Calculated properties

We ran r2SCAN meta-GGA on Zr₂CuAl₈ in No. 123 and found that its worst-axis ρ_0λ is 17.1 ×10⁻¹⁶ Ω m².

We ran r2SCAN meta-GGA on ScHf₃Ir₂ in No. 26 and found that its bare plasma frequency ω_pl is 2.66 eV, its Fermi velocity v_F (rms) is 2.60 ×10⁵ m/s, its ρ_0λ product is 20.1 ×10⁻¹⁶ Ω m², its lowest free-carrier plasma energy is 2.09 eV, its maximum plasma energy ħω_p is 3.41 eV and its ρλ along the most favorable axis is 12.6 ×10⁻¹⁶ Ω m².

We ran r2SCAN meta-GGA on SrMg₁₁Pd in No. 12 and found that its formation enthalpy is -0.14 eV/atom.

When Mn₇PtN₂ in No. 123 is calculated with r2SCAN meta-GGA, the bare plasma frequency ω_pl is 1.91 eV, the Fermi velocity v_F (rms) is 1.88 ×10⁵ m/s, the ρ_0λ product is 28.0 ×10⁻¹⁶ Ω m², the lowest free-carrier plasma energy is 0.41 eV, the maximum plasma energy ħω_p is 2.32 eV and the ρλ along the most favorable axis is 19.1 ×10⁻¹⁶ Ω m².